B1 SbY, temperature: 800; PET-MAD, by classical dynamics; mean linear thermal expansion from 300 K to 800 K in dynamics under a universal potential: 11.3 10⁻⁶/K